Computed values

| formula | case | method | remark | result |
|---|---|---|---|---|
| OH-terminated amorphous Ta₂O₅ (4.7 OH nm⁻²) | surface O atom (bonded to 2 H and Ta; donating an H bond to Cl, donating an H bond to O; 1.1 Å below the adsorbate-free surface's top heavy atom) beside reacted SiMe3Cl (split into C3H9Si (on O) and Cl (with no bond to the surface)), surface concentration Γ = 0.79 nm⁻² | HSE06 ΔSCF on r²SCAN+rVV10 geometries | its lab check passed, but had no case like this; one small patch, and a learned potential made the glass; the surface is metastable, as it has a lower form; other products may be lower | E_B(O 1s) (adsorbate-free surface E_vac = 0, calibrated to one experimental line) 537.57 eV; XPS chemical shift of O 1s from the substrate component 2.26 eV |
| hydroxylated wurtzite ZnO(0001), with 5.6 bridging OH per nm² | surface O atom (bonded to H and 2 Zn; donating an H bond to O; 0.1 Å above the adsorbate-free surface's top heavy atom) beside the adsorbed product of the step O-Ga(NMe2)2* + H2O → O-Ga(NMe2)(OH)* + HNMe2 (earlier: Ga(NMe2)3 monomer binds at O-H and loses NMe2 as HNMe2), coverage 0.92 per nm² | r²SCAN ΔSCF on r²SCAN+rVV10 geometries | its lab check passed, but had no case like this; the slab has an unscreened polarization field; the slab's own field lowers the top's lines by roughly 0.2 eV against the substrate's; the product may have lower forms | E_B(O 1s) (adsorbate-free surface E_vac = 0, calibrated to one experimental line) 533.49 eV; XPS chemical shift of O 1s from the substrate component 0.21 eV; O 1s BE shift from the substrate line (initial-state part only) -0.57 eV |
| SnO₂(110) (rutile), hydroxylated, with 4.7 terminal OH/nm² and 4.7 bridging OH/nm² | surface O atom (bonded to 3 Sn, and to Zn of the adsorbate; 2.1 Å below the adsorbate-free surface's top heavy atom) beside the adsorbed product of the step O-H* + O-ZnEt* → (O)2Zn* + C2H6 (earlier: ZnEt2 binds at O-H and loses Et as C2H6), surface concentration Γ = 0.78 nm⁻² | PBEsol ΔSCF on r²SCAN+rVV10 geometries | its lab check passed, but had no case like this; the product may have lower forms | E_B(O 1s) (adsorbate-free surface E_vac = 0, calibrated to one experimental line) 536.09 eV; XPS chemical shift of O 1s from the substrate component 0.15 eV |
| hydroxylated m-HfO₂(-111) surface with terminal OH, bridging OH and H₂O coverages of 2.3, 2.3 and 2.3 nm⁻² | surface O atom (bonded to H and Hf, and to Mo of the adsorbate; accepting an H bond from O; 0.3 Å below the adsorbate-free surface's top heavy atom) beside intact adsorbed MoF6, surface concentration Γ = 0.76 nm⁻² | HSE06 ΔSCF on r²SCAN+rVV10 geometries | its lab check passed, but had no case like this; a bond of the surface opens | E_B(O 1s) (adsorbate-free surface E_vac = 0, calibrated to one experimental line) 537.25 eV; XPS chemical shift of O 1s from the substrate component 2.53 eV |
| OH-terminated amorphous SiO₂ (4.1 OH nm⁻²) | surface O atom (bonded to Si, and to Sn of the adsorbate; 0.3 Å below the adsorbate-free surface's top heavy atom; one of 2 alike) beside the adsorbed product of the step O-H* + O-SnBr3* → (O)2SnBr2* + HBr (earlier: SnBr4 binds at O-H and loses Br as HBr), surface concentration Γ = 0.69 nm⁻² | r²SCAN ΔSCF on r²SCAN+rVV10 geometries | its lab check passed, but had no case like this; one small patch, and a learned potential made the glass; the surface is metastable, as it has a lower form; the product may have lower forms | E_B(O 1s) (adsorbate-free surface E_vac = 0, calibrated to one experimental line) 537.67 eV; XPS chemical shift of O 1s from the substrate component -0.54 eV; O 1s BE shift from the substrate line (initial-state part only) 0.05 eV; final-state (screening) contribution to the O 1s binding energy shift from the substrate line -0.59 eV |
| bare Pt(111) | O atom (in CO; bonded to C) of the adsorbed product of the step W(CO)6 → W(CO)5* + CO*, coverage 0.94 per nm² | RPBE ΔSCF on r²SCAN+rVV10 geometries | its lab check passed, but had no case like this; the program warned about the relaxation's electronic state; the product may have lower forms | O 1s core-level binding energy relative to E_F (calibrated against one experimental peak) 530.34 eV |
| (001)-oriented monoclinic HfO₂ between two (111)-oriented TiN electrodes | O atom (bonded to 3 Hf at 2.02 to 2.20 Å; 2.4 Å from the defect's centre; 3.2 Å into the monoclinic HfO2(001) from the electrode's outer plane) at an O vacancy (0.9 Å outside the electrode's outer plane) in a stack | LAK ΔSCF on r²SCAN geometries | atoms' shifts narrowly missed their lab check; one small model of the interface; the oxide's binding energies are probably too high | Fermi-level-referenced O 1s binding energy (calibrated with one measured line) 531.16 eV |
| hydroxyl-covered β-Ga₂O₃(010) slab with 5.8 terminal and 5.8 bridging OH per nm² of surface | surface O atom (bonded to H and Ga, and to Sn of the adsorbate; donating an H bond to O; 0.5 Å below the adsorbate-free surface's top heavy atom) beside the adsorbed product of the step O-Sn(NMe2)3* + H2O → O-Sn(NMe2)2(OH)* + HNMe2 (earlier: Sn(NMe2)4 binds at O-H and loses NMe2 as HNMe2), surface concentration Γ = 0.73 nm⁻² | r²SCAN ΔSCF on r²SCAN+rVV10 geometries | its lab check passed, but had no case like this; the product may have lower forms | E_B(O 1s) (adsorbate-free surface E_vac = 0, calibrated to one experimental line) 536.82 eV; XPS chemical shift of O 1s from the substrate component 1.08 eV; O 1s BE shift from the substrate line (initial-state part only) 0.49 eV; final-state (screening) contribution to the O 1s binding energy shift from the substrate line 0.59 eV |